DFT results

| Formula | Space group | Case | Method | Remark | Result |
|---|---|---|---|---|---|
| Lu2FeS4 | No. 227 | Se(S) defect, 1 in 16 | DFT (PBEsol) | - | ΔE_sub 0.49 eV |
| BaCaZn | - | (100)-cut slab, about 14 Å thick (on the ordered crystal's own axes), with Mg for the outermost Ca | HISS+SOC | - | electronic DOS in a window of about ±0.2 eV centered on the Fermi energy 0.830 states/eV per atom |
| BeZnSeTe | R3m | Bi substituting for Se, 1 in 7 | MS2 | - | total magnetic moment per cell 1 Bohr magnetons; maximum site-projected spin moment 0.169 Bohr magnetons |
| ordered CdS0.1Se0.5Te0.4 | No. 1 | As(Te) defect (site 1 of 4), 1 in 8 | HSE06 hybrid DFT | doubtful: it includes the strain energy of another functional's geometry | ΔE_sub 1.71 eV |
| alpha-Sr2VO4 | - | Cl(O) defect (next to 1 V), 1 in 20 | HSE06 hybrid DFT | - | electronic DOS in a window of about ±0.4 eV centered on the Fermi energy 0.044 states/eV per atom; spin polarization near EF 99.76 %; total magnetic moment per cell 6 Bohr magnetons; maximum site-projected spin moment 1.031 Bohr magnetons |
| KTl2AgH4 | Imm2 | - | HSE06 hybrid DFT | - | mean interatomic distance between potassium and its 3 nearest neighbouring atoms 2.807 Å |
| BaAu8Cu4 | C2/m | neutral Au vacancy (14-fold site), 26-atom cell | r2SCAN meta-GGA | - | average displacement of first-nearest-neighbor atoms away from the defect site -0.021 Å; largest displacement of a host atom 0.131 Å |
| Ca4LaSe5(001) surface | No. 139 | 14.8 Å film | HISS | - | theoretical Eg 0.00 eV |
| chalcopyrite zinc tin arsenide | No. 122 | substitutional vanadium impurity at the Zn site, 1 in 8 | r2SCAN meta-GGA | - | lattice constant a 5.889 Å; cell length c 11.76 Å; ⟨d⟩ from the doped site to its 4 NNs 2.477 Å; lattice volume change on a per-atom basis 0.748 % |
| Mg2RhSi(10-10) surface | No. 194 | 7.2 Å film | HSE06 hybrid DFT | - | theoretical Eg 0.00 eV |
| Rb2CrH5 | No. 123 | neutral V(Rb) defect, 32-atom cell, from the pure elements | HSE06 hybrid DFT | not the ground state; doubtful: it includes the strain energy of another functional's geometry | formation enthalpy 4.23 eV |
| Ni7PdCu4Sn4 | No. 47 | - | r2SCAN meta-GGA | - | mean interatomic distance between nickel and its 12 nearest neighbouring atoms 2.659 Å |
| YCu3P2 | No. 2 | neutral V(P) defect (5-fold site), 24-atom cell, from the pure elements | r2SCAN meta-GGA | doubtful: this method may have relaxed the cell to another structure than the given one | formation enthalpy 2.15 eV |
| ordered Cd0.2Zn0.8Se0.2Te0.8(11-20) surface | No. 160 | 6.4 Å film | HSE06 hybrid DFT | - | mean nearest-neighbour distance 2.576 Å; film thickness (nucleus to nucleus) 5.101 Å; smallest interatomic separation 2.400 Å |
| MgInBr3(001) surface | No. 62 | 7.6 Å film | HSE06@PBE | - | E_vac − E_CBM 2.76 eV |
| MgHgS2 | Pna21 | (100) surface, 10.6 Å film | DFT (PBEsol) | - | E_vac − E_CBM 4.42 eV |
| AgCo2NiF8 | No. 65 | - | DFT (PBEsol) | not the ground state | atomic volume 12.1 A^3/atom |
| Ti2Zr2MoC5 | No. 160 | neutral Ti(Zr) defect (site 1 of 2), 40-atom cell | BEEF-vdW | - | electronic DOS in a window of about ±0.4 eV centered on the Fermi energy 0.265 states/eV per atom |
| Cs4SeSO6 | P3m1 | - | HSE06 hybrid DFT | - | CBM effective mass 1.29 mₑ |
| Gd2AgZn(110) surface | No. 123 | 7.6 Å film | HSE06 hybrid DFT | - | magnetization M 3.95 μ_B/atom |
| Hf2Ta3Ge4 | No. 14 | Zn(Ge) defect (next to 1 Ge, 4 Hf and 4 Ta), 1 in 16 | DFT (PBEsol) | - | electronic DOS in a window of about ±0.4 eV centered on the Fermi energy 0.306 states/eV per atom |
| 2H-tantalum(IV) sulfide | - | C(S) defect, 1 in 16 | TM | - | electronic DOS in a window of about ±0.4 eV centered on the Fermi energy 0.463 states/eV per atom |
| La6PAs5(010) surface | No. 12 | 19.4 Å film | DFT (PBEsol) | - | γ_surf 1.21 J/m² |
| ZrNiGe(10-10) surface | No. 186 | 10.6 Å film | HSE06 hybrid DFT | doubtful: it includes the strain energy of another functional's geometry | γ_surf 2.38 J/m² |
| Ca3Pd2Sn3(010) surface | No. 12 | 11.5 Å film | BEEF-vdW | - | WF 4.12 eV |
| HfTiS4 | C2/m | sheet, 4 layers | HISS | - | E_vac − E_CBM 5.47 eV |
| HfTa3N6 | P21/m | neutral Ta vacancy (site 3 of 3), 40-atom cell, from the pure elements | HSE06 hybrid DFT | doubtful: it includes the strain energy of another functional's geometry | formation enthalpy 7.12 eV |
| Pd5Zn6 | No. 12 | - | PET-OMat-S (machine-learned potential) | - | bulk modulus K 114 GPa |
| Y3ScAg2(110) surface | No. 123 | 5.0 Å film | mBEEF | - | WF 3.05 eV |
| Ca8Sb5P | I-4 | - | r2SCAN meta-GGA | - | electronic DOS in a window of about ±0.4 eV centered on the Fermi energy 0.552 states/eV per atom |
| ordered LiIn0.5Al0.5Se2 | No. 121 | neutral Al(Li) defect, 40-atom cell, from the pure elements | HSE06 hybrid DFT | doubtful: it includes the strain energy of another functional's geometry | formation enthalpy 3.37 eV |
| Ti2FeCoSb2(11-20) surface | No. 160 | 6.2 Å film | r2SCAN meta-GGA | doubtful | magnetization M 0.16 μ_B/atom |